DFT results

hexagonal LaHS [P6<sub>3</sub>/mmc, no. 194] / DD-r²SCANH with spin-orbit coupling / DD-r2SCANH minimum direct gap minus fundamental gap 0.02 eV
LuAlO3 [Imma] / DD-r²SCANH with spin-orbit coupling / DD-r2SCANH minimum direct gap minus fundamental gap 0.00 eV
monoclinic Ga<sub>3</sub>AsSe<sub>3</sub> [Cm, no. 8] / DD-r²SCANH with spin-orbit coupling / DD-r2SCANH minimum direct gap minus fundamental gap 0.04 eV
rhombohedral PbPtF<sub>6</sub> [R-3m, no. 166] / DD-r²SCANH with spin-orbit coupling / DD-r2SCANH minimum direct gap minus fundamental gap 0.26 eV
Lu2TaNbO8 [P2] / DD-r²SCANH with spin-orbit coupling / DD-r2SCANH minimum direct gap minus fundamental gap 0.15 eV
monoclinic Li<sub>3</sub>AuO<sub>3</sub> [C2/m, no. 12] / DD-r²SCANH with spin-orbit coupling / DD-r2SCANH minimum direct gap minus fundamental gap 0.09 eV
vacancy-ordered double perovskite potassium hexabromopalladate(IV) / DD-r²SCANH with spin-orbit coupling / DD-r2SCANH minimum direct gap minus fundamental gap 0.11 eV
tetragonal Ga<sub>2</sub>TeS<sub>2</sub> [I4<sub>1</sub>md, no. 109] / DD-r²SCANH with spin-orbit coupling / DD-r2SCANH minimum direct gap minus fundamental gap 0.08 eV
B2 cesium chloride / DD-r²SCANH with spin-orbit coupling / DD-r2SCANH minimum direct gap minus fundamental gap 0.00 eV
tetragonal Ca<sub>2</sub>Cl<sub>3</sub>F [P4<sub>2</sub>/mcm, no. 132] / DD-r²SCANH / DD-r2SCANH minimum direct gap minus fundamental gap 0.00 eV
hexagonal Cs<sub>2</sub>Ti(TeO<sub>3</sub>)<sub>3</sub> [P6<sub>3</sub>/m, no. 176] / DD-r²SCANH with spin-orbit coupling / DD-r2SCANH minimum direct gap minus fundamental gap 0.12 eV
cubic Cs2ThF6 [Fm-3m, #225] / DD-r²SCANH with spin-orbit coupling / DD-r2SCANH minimum direct gap minus fundamental gap 0.13 eV